Computed values

When the etch step (*Si)(*SiH)SiF2 + H2O(g) → (*SiH)SiF2(OH) + *SiH (H2O breaking the Si-Si back bond; once the site has reacted with 1 HF) on Si(110) surface with each topmost Si atom bonded to one H atom (1.25 nm² slab model) is calculated with rev-vdW-DF2//r²SCAN+rVV10 (remark: not checked against measurements), the adsorption energy before reaction (negative if bound) is -0.22 eV and the reaction energy (from the separated reactants to the product) is -1.45 eV.
When the etch step (*O)3SiH + HCl(g) → (*O)3SiCl + H2(g) (HCl replacing H) on α-cristobalite SiO2(101) with 4.9 Si-H per nm² (1.63 nm² slab model) is calculated with HSE06-D3(BJ)//r²SCAN+rVV10 with a ωB97M-V cluster correction (remark: not checked against measurements), the adsorption energy before reaction (negative if bound) is -0.23 eV, the reaction energy (from the separated reactants to the separated products) is -0.92 eV, the reaction energy (from the separated reactants to the adsorbed products, before desorption) is -0.99 eV and the desorption energy of the gaseous product is 0.08 eV.
We ran rev-vdW-DF2//r²SCAN+rVV10 on the reaction AsH3(g) → AsH2* + H* (dissociative adsorption) at the two atoms of one dimer (bare Si and bare Si) on clean Si0.5Ge0.5(001)-(2×1) surface of a layer commensurate with the silicon lattice (−2.0% in-plane strain) (lateral cell area of 2.36 nm²) (remark: not checked against measurements; one random arrangement of the alloy) and found that its adsorption energy before reaction (negative if bound) is -0.89 eV and its reaction energy (from the separated reactants to the product) is -2.14 eV.